Computed values

Hf–Nb–Y–Si–O glass (12 at.% Hf, 9.7 at.% Nb, 9.7 at.% Y, 2 at.% Si and 66.7 at.% O) by r²SCAN+rVV10 (remark: a learned potential made the glass) → volumetric mass density 6.52 g/cc